Calculated properties

r²SCAN run on the (10-13)[1-210] symmetric tilt grain boundary in hcp Re finished: shortest rhenium-rhenium distance = 2.55 angstrom